Crystal, Case, Functional, Remark, Shortest bond from adsorbate Si to surface Mo [Å], Shortest bond from adsorbate H to surface Mo [Å], Longest Si-H bond length within the adsorbate [Å], Si-Si bond length within the adsorbate [Å]
SiH₃SiH₂(ads) on Cl-precovered Mo(110) with an Cl areal density of 5.3 × 10^14 cm⁻², 1.12 nm² cell, rev-vdW-DF2, "the layer rearranges into a higher form than its reference, and a lower one may exist; an adsorbate has partly split; an adsorbed state may be short-lived", 2.53, 1.85, 1.85, 2.82